Relaxed structures from a DFT study of Ga on As's site near the interface of HfO2 on GaAs(110)

They can include metastable forms and reference structures, such as a clean host or a free molecule. Learned potentials proposed many of the starting structures, and made any amorphous part.

A periodic cell (As47Ga49H4Hf39O78, charge -1, net moment 1 μB), relaxed in HSE06:
217
Lattice="11.3358 0 0 0 12.0234 0 -0.0142 0.5917 27.5038" pbc="T T T"
Ga 8.208 2.266 0.098
As 1.244 0.097 0.303
As 6.893 4.368 0.278
Ga 2.833 2.035 0.431
As 1.329 4.03 0.424
Ga 8.693 10.366 0.475
Ga 8.504 6.153 0.628
As 7.333 8.307 0.649
Ga 2.656 10.147 0.572
As 1.285 8.071 0.716
Ga 2.626 6.021 0.794
Ga 5.849 0.168 2.193
As 9.806 2.163 2.184
Ga 0.01 0.215 2.403
As 4.299 2.099 2.41
Ga 11.308 4.068 2.448
Ga 5.66 4.158 2.411
As 4.306 10.227 2.37
As 4.316 6.191 2.505
Ga 5.696 8.224 2.506
As 9.95 6.121 2.56
As 9.953 10.233 2.553
Ga 11.249 8.183 2.705
As 7.076 0.145 4.343
Ga 8.514 2.135 4.304
As 1.424 0.192 4.425
Ga 2.92 2.136 4.443
As 1.463 4.127 4.391
As 7.075 4.126 4.419
Ga 2.859 10.218 4.403
Ga 8.472 6.133 4.511
Ga 2.856 6.159 4.497
As 7.098 8.172 4.5
Ga 8.495 10.196 4.513
As 1.467 8.181 4.554
As 9.92 2.155 6.336
Ga 5.677 0.136 6.365
Ga 0.034 4.143 6.387
As 4.238 10.178 6.428
Ga 0.016 0.164 6.462
As 4.27 2.138 6.473
Ga 5.678 4.143 6.452
As 9.936 6.148 6.468
As 4.267 6.151 6.506
Ga 0.024 8.155 6.542
Ga 5.659 8.175 6.483
As 9.954 10.162 6.487
Ga 8.488 2.137 8.35
As 7.126 12.121 8.333
As 1.43 4.149 8.38
Ga 2.844 2.145 8.482
As 7.085 4.152 8.453
Ga 2.856 6.136 8.54
Ga 8.499 6.164 8.467
As 1.451 8.144 8.527
As 7.075 8.17 8.477
Ga 8.558 10.136 8.51
Ga 2.827 10.183 8.459
As 1.408 12.179 8.492
As 9.944 2.151 10.307
Ga 5.71 12.139 10.318
Ga 0.042 4.123 10.405
Ga 5.616 4.149 10.449
As 9.922 6.128 10.444
As 4.289 2.085 10.459
Ga 5.606 8.18 10.462
As 10.021 10.121 10.516
As 4.198 10.189 10.476
As 4.204 6.151 10.606
Ga 0.061 8.084 10.559
Ga 0.029 12.188 10.559
As 7.306 12.171 12.193
Ga 8.535 2.267 12.277
Ga 1.566 4.071 12.262
As 7.043 4.172 12.435
Ga 8.381 6.208 12.351
As 7.021 8.223 12.441
Ga 8.58 10.107 12.495
Ga 2.732 10.187 12.51
Ga 2.977 2.139 12.56
As 1.471 8.082 12.606
As 1.406 12.232 12.636
Ga 2.936 6.054 12.881
Ga 5.713 12.072 13.926
Ga 0.052 4.744 14.044
As 10.064 2.428 14.231
As 9.614 6.339 14.435
Ga 11.171 8.263 14.42
As 4.173 10.223 14.421
Ga 5.733 4.137 14.533
Ga 5.718 8.279 14.534
As 4.401 2.025 14.555
Ga 11.127 12.286 14.58
As 9.789 10.252 14.685
As 4.425 6.194 14.868
H 8.959 2.315 15.28
O 1.185 5.243 15.401
O 6.505 11.674 15.604
H 6.692 8.554 15.729
O 7.047 4.133 15.973
O 0.401 8.087 16.328
O 0.082 0.748 16.51
Hf 4.375 11.981 16.598
Hf 8.339 5.626 16.74
Hf 1.545 6.341 16.868
O 8.664 7.935 17.24
O 9.053 3.831 17.343
Hf 10.234 9.107 17.334
O 6.553 6.318 17.443
Hf 7.226 11.626 17.39
O 3.086 1.242 17.461
O 5.868 1.212 17.468
O 2.735 10.806 17.477
Hf 10.391 2.346 17.601
Hf 6.932 2.887 17.626
O 3.231 7.545 17.632
O 8.537 1.326 17.71
O 2.877 4.966 17.719
O 5.091 3.809 17.847
O 5.369 10.546 17.778
O 8.974 10.686 17.828
O 0.207 5.562 18.044
Hf 4.632 5.981 17.953
Hf 1.304 12.246 18.048
O 1.08 2.506 18.195
Hf 3.207 3.07 18.378
Hf 3.706 9.351 18.467
O 0.053 10.476 18.687
O 8.725 5.985 18.75
Hf 7.424 7.59 18.922
O 10.82 0.993 19.123
O 10.658 7.975 19.058
O 5.273 7.777 19.219
O 7.262 11.816 19.503
Hf 9.336 11.749 19.586
O 7.154 3.245 19.666
O 10.428 3.517 19.699
Hf 10.546 5.959 19.65
O 2.151 9.12 19.864
O 7.667 9.292 19.889
O 1.935 0.715 19.982
O 4.337 2.173 20.046
O 4.907 5.25 19.978
O 2.249 3.781 20.051
O 4.206 10.397 20.216
Hf 0.716 2.446 20.424
Hf 0.159 9.206 20.372
Hf 6.28 10.508 20.648
O 7.243 6.841 20.826
Hf 8.779 3.423 20.926
O 8.94 1.288 20.975
Hf 5.523 3.487 20.962
O 0.666 6.389 21.057
O 10.113 10.642 21.085
Hf 3.492 0.615 21.236
O 9.391 5.319 21.236
Hf 5.252 6.829 21.227
O 3.284 7.09 21.449
Hf 2.271 5.181 21.566
O 5.42 12.131 21.618
O 10.057 8.08 21.676
Hf 3.117 9.187 21.735
O 5.277 8.851 21.875
O 0.162 1.309 22.078
O 0.91 3.708 22.12
O 7.211 4.348 22.118
O 1.138 8.938 22.229
O 4.101 4.284 22.252
O 7.521 10.867 22.348
O 2.894 1.876 22.597
Hf 8.157 6.278 22.58
O 3.052 11.082 22.558
O 5.927 2.334 22.718
Hf 9.191 9.599 22.735
Hf 9.67 0.92 22.863
O 9.313 3.012 22.855
Hf 0.193 7.264 23.052
O 5.865 6.527 23.165
O 7.738 8.286 23.332
O 1.777 5.917 23.382
Hf 6.255 12.288 23.407
O 9.975 6.083 23.619
Hf 0.958 2.418 23.737
O 10.024 11.163 23.796
Hf 5.798 8.661 23.9
O 3.523 8.863 23.947
O 7.91 1.154 24.04
Hf 4.222 3.047 23.965
Hf 7.587 3.196 24
O 10.248 8.62 24.176
O 5.535 10.615 24.301
O 4.588 0.959 24.49
O 7.801 5.333 24.477
O 10.723 1.458 24.607
Hf 3.418 11.38 24.55
O 1.718 12.436 24.667
O 2.421 3.229 24.837
O 4.001 5.05 24.786
O 0.178 4.245 24.89
O 5.916 3.55 25.016
Hf 5.809 5.695 25.184
O 0.873 7.293 25.163
Hf 2.024 5.261 25.282
O 0.949 9.88 25.338
Hf 9.809 5.1 25.367
Hf 11.302 11.678 25.395
O 5.684 7.633 25.549
Hf 2.539 8.547 25.669
O 8.809 3.387 25.781
Hf 10.725 8.58 26.078
O 3.408 10.319 26.31
O 3.101 6.778 26.416
O 9.733 6.787 26.564
O 10.003 10.435 26.594
H 3.881 2.598 26.78
H 6.422 8.84 26.956
As 7.035 0.695 27.494

A periodic cell (As47Ga49H4Hf39O78, charge -2), relaxed in HSE06:
217
Lattice="11.3358 0 0 0 12.0234 0 -0.0142 0.5917 27.5038" pbc="T T T"
Ga 8.214 2.279 0.097
As 1.246 0.109 0.302
As 6.897 4.38 0.278
Ga 2.836 2.046 0.435
As 1.332 4.041 0.421
Ga 8.699 10.377 0.475
Ga 8.51 6.164 0.63
As 7.339 8.318 0.646
Ga 2.658 10.157 0.571
As 1.286 8.082 0.714
Ga 2.63 6.032 0.791
Ga 5.854 0.181 2.199
As 9.809 2.174 2.19
Ga 0.017 0.228 2.406
As 4.303 2.111 2.415
Ga 11.315 4.078 2.448
Ga 5.667 4.17 2.415
As 4.308 10.239 2.371
As 4.32 6.203 2.5
Ga 5.702 8.236 2.505
As 9.954 6.131 2.563
As 9.959 10.245 2.552
Ga 11.255 8.194 2.708
As 7.081 0.157 4.348
Ga 8.522 2.147 4.319
As 1.429 0.205 4.428
As 1.468 4.139 4.389
As 7.079 4.137 4.425
Ga 2.865 10.23 4.412
Ga 2.926 2.149 4.454
Ga 8.477 6.144 4.519
Ga 2.863 6.17 4.499
As 7.103 8.186 4.497
Ga 8.502 10.209 4.517
As 1.471 8.193 4.559
Ga 5.684 0.152 6.377
As 9.924 2.168 6.354
Ga 0.043 4.155 6.392
As 4.242 10.192 6.436
Ga 0.024 0.179 6.472
As 4.271 2.149 6.486
Ga 5.685 4.152 6.465
As 4.275 6.164 6.502
As 9.938 6.157 6.475
Ga 5.665 8.189 6.486
As 9.96 10.178 6.488
Ga 0.026 8.166 6.552
As 7.126 12.14 8.346
Ga 8.504 2.149 8.392
As 1.439 4.164 8.372
Ga 2.847 2.158 8.51
As 7.085 4.157 8.467
Ga 2.874 6.145 8.547
Ga 8.5 6.172 8.483
As 1.453 8.149 8.533
As 7.089 8.188 8.47
Ga 2.828 10.189 8.476
Ga 8.561 10.154 8.513
As 1.41 12.188 8.502
As 9.977 2.196 10.342
Ga 5.687 12.159 10.326
Ga 0.112 4.176 10.436
As 4.255 2.097 10.51
Ga 5.598 4.155 10.459
As 9.924 6.136 10.452
Ga 5.62 8.185 10.451
As 10.02 10.131 10.514
As 4.199 10.19 10.491
As 4.227 6.181 10.597
Ga 0.06 8.094 10.572
Ga 0.022 12.202 10.572
As 7.308 12.168 12.181
Ga 8.54 2.27 12.3
Ga 1.536 4.02 12.333
As 7.036 4.168 12.44
Ga 8.388 6.196 12.372
As 7.019 8.21 12.444
Ga 8.568 10.094 12.49
Ga 2.708 10.154 12.524
Ga 2.899 2.112 12.64
As 1.476 8.058 12.605
As 1.386 12.18 12.647
Ga 2.881 5.978 12.815
Ga 5.724 12.056 13.921
Ga 0.059 4.632 14.095
As 9.81 2.273 14.447
Ga 11.164 8.207 14.412
As 4.177 10.215 14.421
Ga 5.721 4.144 14.539
As 9.62 6.278 14.458
Ga 5.715 8.257 14.543
Ga 11.077 12.226 14.548
As 4.422 2 14.566
As 9.772 10.183 14.678
As 4.401 6.191 14.854
H 8.568 1.721 15.163
O 1.188 5.306 15.39
O 6.516 11.65 15.602
H 6.691 8.557 15.732
O 7.043 4.127 15.983
O 0.408 8.098 16.332
O 0.108 0.676 16.493
Hf 4.38 11.983 16.585
Hf 8.343 5.598 16.741
Hf 1.547 6.366 16.873
O 8.667 7.93 17.249
Hf 10.233 9.102 17.327
O 9.039 3.798 17.374
O 6.562 6.312 17.447
Hf 7.221 11.598 17.389
O 3.095 1.239 17.465
O 5.882 1.195 17.468
Hf 10.395 2.303 17.487
O 2.743 10.803 17.474
Hf 6.944 2.872 17.627
O 3.24 7.553 17.629
O 8.552 1.292 17.737
O 2.881 4.968 17.709
O 5.375 10.536 17.782
O 8.975 10.674 17.835
O 5.096 3.797 17.851
Hf 4.635 5.981 17.923
O 0.211 5.574 18.042
Hf 1.313 12.238 18.042
O 1.068 2.521 18.154
Hf 3.204 3.075 18.364
Hf 3.713 9.354 18.464
O 0.056 10.49 18.69
O 8.73 5.974 18.756
Hf 7.431 7.582 18.916
O 10.827 1.024 19.096
O 10.664 7.98 19.062
O 5.274 7.773 19.216
O 7.265 11.817 19.508
Hf 9.342 11.783 19.559
O 7.154 3.247 19.669
Hf 10.55 5.946 19.653
O 10.452 3.588 19.753
O 2.15 9.126 19.862
O 7.65 9.283 19.892
O 1.935 0.731 19.977
O 4.335 2.177 20.049
O 2.245 3.787 20.037
O 4.901 5.248 19.978
O 4.204 10.406 20.215
Hf 0.704 2.465 20.397
Hf 0.153 9.222 20.364
Hf 6.281 10.514 20.644
O 7.238 6.843 20.828
Hf 8.783 3.448 20.922
O 8.948 1.313 20.965
Hf 5.522 3.493 20.954
O 0.663 6.388 21.066
O 10.101 10.664 21.075
Hf 3.489 0.622 21.23
Hf 5.25 6.835 21.211
O 9.379 5.349 21.253
O 3.281 7.097 21.448
Hf 2.276 5.182 21.561
O 5.417 12.138 21.62
O 10.06 8.101 21.674
Hf 3.115 9.194 21.728
O 5.271 8.857 21.873
O 0.166 1.32 22.064
O 0.93 3.711 22.122
O 7.206 4.356 22.122
O 1.136 8.949 22.227
O 4.098 4.284 22.255
O 7.518 10.877 22.349
O 2.903 1.873 22.608
Hf 8.148 6.291 22.584
O 3.05 11.087 22.556
O 5.929 2.339 22.722
Hf 9.191 9.616 22.726
Hf 9.675 0.935 22.847
O 9.316 3.025 22.853
Hf 0.193 7.273 23.044
O 5.861 6.537 23.162
O 7.737 8.301 23.329
O 1.782 5.929 23.38
Hf 6.258 12.296 23.403
O 9.972 6.102 23.627
Hf 0.972 2.419 23.724
O 10.028 11.177 23.787
Hf 5.796 8.667 23.894
O 3.522 8.873 23.948
O 7.915 1.162 24.032
Hf 4.226 3.051 23.966
Hf 7.587 3.202 23.993
O 10.244 8.636 24.174
O 5.535 10.621 24.299
O 4.594 0.964 24.498
O 7.8 5.34 24.479
Hf 3.423 11.385 24.545
O 10.729 1.469 24.596
O 1.72 12.44 24.665
O 2.422 3.236 24.838
O 4.003 5.055 24.787
O 0.18 4.258 24.888
O 5.919 3.558 25.017
Hf 5.81 5.703 25.179
O 0.872 7.305 25.16
Hf 2.025 5.268 25.275
O 0.948 9.89 25.337
Hf 9.811 5.108 25.364
Hf 11.301 11.69 25.386
O 5.688 7.641 25.547
Hf 2.536 8.557 25.666
O 8.812 3.394 25.781
Hf 10.723 8.59 26.071
O 3.408 10.329 26.308
O 3.1 6.788 26.412
O 9.736 6.796 26.564
O 10.003 10.449 26.589
H 3.884 2.608 26.784
H 6.432 8.851 26.949
As 7.04 0.707 27.497

A periodic cell (As48Ga48H4Hf39O78), relaxed in r2SCAN:
217
Lattice="11.3358 0 0 0 12.0234 0 -0.0142 0.5917 27.5038" pbc="T T T"
As 7.058 0.131 0.004
Ga 8.207 2.298 0.094
As 1.269 0.13 0.307
As 6.899 4.403 0.279
Ga 2.861 2.067 0.444
As 1.356 4.056 0.449
Ga 8.702 10.401 0.497
Ga 8.518 6.178 0.64
Ga 2.675 10.177 0.581
As 1.305 8.107 0.728
As 7.355 8.334 0.652
Ga 2.64 6.055 0.814
Ga 5.869 0.196 2.215
As 9.831 2.189 2.193
Ga 0.038 0.242 2.409
As 4.324 2.127 2.426
Ga 5.681 4.185 2.422
As 4.334 10.249 2.374
Ga -0.001 4.089 2.469
As 4.341 6.219 2.513
Ga 5.724 8.248 2.512
As 9.976 6.144 2.566
As 9.98 10.262 2.565
Ga 11.273 8.21 2.711
Ga 8.543 2.158 4.309
As 1.46 0.21 4.432
As 7.109 0.168 4.365
As 1.493 4.149 4.423
As 7.105 4.147 4.43
Ga 2.897 10.236 4.408
Ga 2.948 2.157 4.458
Ga 2.885 6.184 4.504
Ga 8.502 6.151 4.511
As 7.135 8.194 4.504
Ga 8.527 10.22 4.52
As 1.494 8.205 4.565
As 9.959 2.169 6.343
Ga 5.726 0.159 6.394
Ga 0.064 4.159 6.417
As 4.29 10.193 6.431
Ga 0.053 0.177 6.461
As 4.31 2.153 6.489
Ga 5.719 4.155 6.466
As 4.315 6.168 6.502
As 9.971 6.163 6.469
Ga 0.05 8.176 6.546
Ga 5.71 8.189 6.491
As 9.981 10.185 6.5
Ga 8.556 2.158 8.363
As 1.497 4.161 8.406
Ga 2.87 10.185 8.442
As 7.157 12.158 8.389
Ga 2.884 2.14 8.488
As 7.129 4.154 8.475
Ga 2.91 6.162 8.521
Ga 8.554 6.158 8.469
As 1.488 8.153 8.526
As 7.136 8.175 8.49
Ga 8.588 10.16 8.518
As 1.449 12.179 8.494
As 10.027 2.162 10.333
Ga 0.123 4.155 10.406
Ga 5.713 12.151 10.367
As 4.285 2.118 10.501
Ga 5.671 4.14 10.478
As 9.981 6.13 10.457
Ga 5.683 8.202 10.472
As 10.057 10.114 10.521
As 4.239 10.183 10.455
As 4.303 6.169 10.555
Ga 0.113 8.093 10.561
Ga 0.073 12.17 10.555
Ga 8.544 2.211 12.241
As 7.317 12.128 12.226
Ga 8.415 6.182 12.341
As 1.568 4.111 12.393
As 7.093 4.132 12.469
As 7.06 8.197 12.472
Ga 8.621 10.082 12.496
Ga 2.799 10.164 12.481
Ga 2.976 2.073 12.608
As 1.524 8.061 12.607
Ga 3.034 6.07 12.704
As 1.423 12.183 12.654
Ga 5.826 11.964 14.045
As 10.028 2.285 14.187
Ga 11.311 4.453 14.181
As 9.693 6.242 14.367
Ga 11.206 8.187 14.423
As 4.198 10.157 14.401
Ga 5.695 8.187 14.541
As 4.453 1.946 14.587
Ga 5.823 4.021 14.603
Ga 11.164 12.209 14.63
As 9.835 10.174 14.674
As 4.428 6.066 14.799
H 8.976 2.286 15.278
O 1.117 5.009 15.478
O 6.634 11.496 15.681
H 6.613 8.48 15.778
O 7.175 3.879 16.13
O 0.366 8.013 16.346
O 0.103 0.756 16.516
Hf 4.25 11.882 16.587
Hf 8.408 5.502 16.669
Hf 1.542 6.261 16.834
O 9.74 4.111 16.932
O 8.639 7.926 17.184
Hf 10.205 9.11 17.318
O 6.514 6.212 17.37
O 2.605 10.731 17.448
O 5.807 0.897 17.547
O 3.05 1.179 17.475
O 3.186 7.463 17.526
Hf 7.006 11.082 17.545
Hf 10.483 2.429 17.567
O 5.117 10.305 17.622
Hf 6.773 2.607 17.725
O 2.876 4.885 17.68
O 5.048 3.692 17.829
O 8.999 10.766 17.792
O 8.644 1.616 17.932
Hf 4.607 5.896 17.938
Hf 1.262 12.202 18.091
O 1.11 2.545 18.219
O 0.402 5.681 18.255
Hf 3.166 3.018 18.409
Hf 3.551 9.231 18.443
O 8.704 5.887 18.67
O 0.06 10.464 18.663
Hf 7.314 7.492 18.768
O 10.489 8.027 19.101
O 10.887 1.025 19.184
O 5.138 7.628 19.164
O 7.119 9.433 19.164
O 7.205 11.865 19.508
Hf 9.273 11.934 19.51
O 7.095 3.219 19.675
O 10.405 3.574 19.693
Hf 10.5 6.019 19.673
O 2.059 9.071 19.872
O 1.935 0.731 19.998
O 4.934 5.202 19.959
O 4.33 2.152 20.054
O 2.254 3.789 20.093
O 4.157 10.355 20.174
Hf 0.689 2.483 20.436
Hf 0.062 9.256 20.379
Hf 6.198 10.493 20.66
O 7.247 7.052 20.786
Hf 8.74 3.469 20.903
O 8.897 1.353 20.996
Hf 5.49 3.478 20.991
O 9.953 10.674 21.006
O 0.606 6.441 21.114
O 9.333 5.376 21.231
Hf 5.229 6.803 21.193
Hf 3.448 0.649 21.27
O 3.271 7.101 21.437
Hf 2.217 5.216 21.577
O 5.385 12.129 21.593
O 9.988 8.129 21.709
Hf 3.073 9.195 21.722
O 5.264 8.859 21.841
O 0.158 1.335 22.092
O 0.852 3.758 22.141
O 7.164 4.408 22.088
O 1.079 9.004 22.235
O 4.074 4.327 22.263
O 7.454 10.807 22.317
O 2.865 1.93 22.614
Hf 8.134 6.351 22.569
O 3.034 11.091 22.565
O 5.906 2.346 22.727
O 9.293 3.073 22.846
Hf 9.174 9.649 22.779
Hf 9.666 0.978 22.864
O 5.862 6.559 23.144
Hf 0.179 7.314 23.082
O 1.767 5.959 23.405
O 7.729 8.324 23.381
Hf 6.228 12.303 23.392
O 9.952 6.132 23.613
Hf 0.932 2.477 23.76
O 10.027 11.215 23.787
Hf 5.771 8.685 23.883
O 3.498 8.849 23.92
O 7.888 1.168 24.02
Hf 4.197 3.09 23.982
Hf 7.567 3.226 23.992
O 10.237 8.666 24.217
O 5.501 10.638 24.29
O 4.572 0.986 24.484
O 7.781 5.37 24.46
O 10.698 1.511 24.625
Hf 3.39 11.413 24.558
O 1.707 12.492 24.669
O 3.989 5.091 24.792
O 2.403 3.265 24.868
O 0.157 4.289 24.903
O 5.901 3.58 25.02
Hf 5.802 5.732 25.183
O 0.869 7.331 25.186
Hf 2.015 5.304 25.307
O 0.961 9.929 25.341
Hf 9.778 5.138 25.358
Hf 11.299 11.722 25.406
O 5.647 7.67 25.543
Hf 2.551 8.575 25.668
O 8.784 3.41 25.762
Hf 10.73 8.619 26.111
O 3.424 10.343 26.311
O 3.105 6.81 26.432
O 9.739 6.814 26.57
O 10.014 10.485 26.61
H 3.9 2.633 26.79
H 6.439 8.881 26.96
